| Formula | Symmetry | System | Method | Remark | Result |
|---|---|---|---|---|---|
| Mo | Im-3m, cubic | Cu–Cu solute pair (both atoms on Mo lattice sites), separated by 4.44 Å, their lattice sites by 4.46 Å, 2 host atoms adjacent to both, 108-site supercell | RPBE on rescaled r2SCAN geometries | the same calculation in r2SCAN missed its lab check on indium's pairs in Cu and Ag | E_bind (> 0 attractive, < 0 repulsive) 0.004 eV |
| isolated Al atom on a suspended pristine 1T-PtSe2 monolayer | - | - | RPBE on r2SCAN+rVV10 geometries | the same calculation in r2SCAN+rVV10 missed its lab check; may not be converged; at its deepest site the atom has taken the place of one Pt, which it pushed off | E_bind at the most favourable binding site, free-atom reference, positive when bound 3.52 eV |
| Cu | Fm-3m, cubic | substitutional Al-Mo pair (both on Cu sites), separated by 3.54 Å, their lattice sites by 3.57 Å, 4 host atoms adjacent to both, 108-site supercell | RPBE on rescaled r2SCAN geometries | the same calculation in r2SCAN missed its lab check on indium's pairs in Cu and Ag; may not be converged with the k-mesh | E_bind (> 0 attractive, < 0 repulsive) 0.064 eV |
| single In atom on suspended pristine single-layer 1H-MoS2, 2% biaxial tension applied | - | - | rev-vdW-DF2 on r2SCAN+rVV10 geometries | the same calculation in r2SCAN+rVV10 missed its lab check | E_bind at the most favourable binding site, free-atom reference, positive when bound 1.58 eV; penetration transition-state energy vs. free atom 4.09 eV |
| Sr adatom on a free-standing 1H-WS2 monolayer with a nearest-neighbour S divacancy in the top layer | - | - | rev-vdW-DF2 on r2SCAN+rVV10 geometries | the same calculation in r2SCAN+rVV10 missed its lab check | E_bind at the most favourable binding site, free-atom reference, positive when bound 3.56 eV; penetration transition-state energy vs. free atom 5.64 eV; ΔE at the most stable site, relative to an adatom on the defect-free sheet -2.70 eV; energy of the penetration transition state referenced to the adatom on the pristine sheet 6.50 eV |
| Ru | P63/mmc, hexagonal | interstitial-interstitial C–O complex, 96-atom host supercell | r²SCAN | not checked against measurements; may not be converged with the cell's size | E_bind for the most energetically favourable geometry found (positive if bound) 0.021 eV |
| NiSi | Pnma, orthorhombic | defect complex of Al_Si with off-centre C_Ni, MnP structure, supercell of 96 lattice sites, interatomic distance 4.13 Å, site-to-site distance 3.48 Å, 1 shared host neighbour(s), C bonded to 4 Si and 1 Ni | RPBE on rescaled r2SCAN geometries | not checked against measurements; may include binding to the vacancy beside C; the interaction reaches far, so further shells and periodic images may matter | E_bind (> 0 attractive, < 0 repulsive) 0.090 eV |
| RuAl | Pm-3m, cubic | interstitial-interstitial H–O complex, CsCl-structured host, 108-site supercell, separation 3.12 Å, disjoint first-neighbour shells, local environment of H: 2 Ru, 2 Al and of O: 2 Al, 3 Ru | RPBE on rescaled r2SCAN geometries | not checked against measurements | E_bind (> 0 attractive, < 0 repulsive) -0.087 eV |
| Al | Fm-3m, cubic | Mn_Al–F_Al pair (with F off-center), separated by 4.26 Å, their lattice sites by 2.82 Å, no host atom adjacent to both, 3 Al around F, 108-site supercell | RPBE on rescaled r2SCAN geometries | the same calculation in r2SCAN missed its lab check on indium's pairs in Cu and Ag; may include binding to the vacancy beside F; may not be converged with the k-mesh | E_bind (> 0 attractive, < 0 repulsive) -0.100 eV |
| single Pb atom on suspended graphene with a hexavacancy (one C6 ring missing) whose 6 rim atoms are each saturated with one F | - | - | r2SCAN+rVV10 | this method missed its lab check; a lower state that displaces an atom of the sheet isn't counted | E_bind at the most favourable binding site, free-atom reference, positive when bound 0.52 eV; lowest-energy-site energy with respect to bulk lead 2.58 eV; ΔE at the most stable site, relative to an adatom on the defect-free sheet -0.05 eV |
| one sulfur atom on free-standing single-layer hexagonal BN containing a single boron vacancy | - | - | rev-vdW-DF2 on r2SCAN+rVV10 geometries | barely checked against measurements | E_ads at the preferred site (vs. isolated atom, > 0 if bound) 6.78 eV; ΔE vs a pristine-sheet adatom (deepest site) -5.80 eV |